Computed values

GaBr2 [Pnna] | r2SCAN+rVV10 | √⟨u²⟩ per Cartesian component for Ga at 298 K: 0.200 Å | √⟨u²⟩ per Cartesian component for Br at 298 K: 0.184 Å
K2Ca(CO3)2 [R-3m] | r²SCAN | rms thermal displacement of K atoms parallel to c at 298 K: 0.154 Å | rms displacement of K perpendicular to c at 298 K: 0.113 Å | rms thermal displacement of Ca atoms parallel to c at 298 K: 0.107 Å | rms displacement of Ca perpendicular to c at 298 K: 0.085 Å | rms thermal displacement of C atoms parallel to c at 298 K: 0.104 Å | rms displacement of C perpendicular to c at 298 K: 0.093 Å
AuGeP [C2, monoclinic], positive charge carriers (holes) | HSE06 + spin-orbit coupling | absolute Seebeck coefficient S(T = 900 K) at doping level N = 1e+18 cm⁻³: 192 μV K⁻¹ | absolute Seebeck coefficient S(T = 900 K) at doping level N = 1e+19 cm⁻³: 426 μV K⁻¹ | absolute Seebeck coefficient S(T = 900 K) at doping level N = 1e+20 cm⁻³: 268 μV K⁻¹ | absolute Seebeck coefficient S(T = 900 K) at doping level N = 1e+21 cm⁻³: 116 μV K⁻¹
ordered Mg₀.₄Cd₀.₆Se [I4̄m2, tetragonal], electrons in the conduction band | HSE06 + spin-orbit coupling | absolute Seebeck coefficient S(T = 600 K) at doping level N = 1e+18 cm⁻³: -351 μV K⁻¹ | absolute Seebeck coefficient S(T = 600 K) at doping level N = 1e+19 cm⁻³: -167 μV K⁻¹ | absolute Seebeck coefficient S(T = 600 K) at doping level N = 1e+20 cm⁻³: -50 μV K⁻¹
BaCu₁₃ [Fm3̄c, cubic] | r²SCAN | mean phonon frequency ⟨ω⟩ for Ba atoms: 97 cm-1 | mean phonon frequency ⟨ω⟩ for Cu atoms: 160 cm-1
NaAlGe [P4/nmm, tetragonal], electrons in the conduction band | r2SCAN + spin-orbit coupling (remark: The undoped crystal's own electrons and holes change the coefficient by 10 μV/K or more up to 10²⁰ per cm³ at 300 K, up to 10²⁰ at 600 K and up to 10²⁰ at 900 K, and the second set's often at heavier doping and lower temperature too. Those values, of which some even have their sign reversed, hang on the overlap, and on giving electrons and holes the same relaxation time. r2SCAN can close a real gap. HSE06 gives these bands no gap) | absolute Seebeck coefficient S(T = 600 K) at doping level N = 1e+18 cm⁻³: 51 μV K⁻¹ | absolute Seebeck coefficient S(T = 600 K) at doping level N = 1e+19 cm⁻³: 50 μV K⁻¹ | absolute Seebeck coefficient S(T = 600 K) at doping level N = 1e+20 cm⁻³: 38 μV K⁻¹ | absolute Seebeck coefficient S(T = 600 K) at doping level N = 1e+21 cm⁻³: -58 μV K⁻¹
DyH3 [P-3c1] | r²SCAN (remark: has imaginary modes) | largest imaginary phonon frequency: -224 cm-1
Y₂Te₄O₁₁ [C2/c, monoclinic], electrons in the conduction band | HSE06 + spin-orbit coupling | maximum PF/τ at 300 K: 11 ×10¹⁰ W/(m K² s) | maximum PF/τ at 600 K: 17 ×10¹⁰ W/(m K² s) | maximum PF/τ at 900 K: 20 ×10¹⁰ W/(m K² s)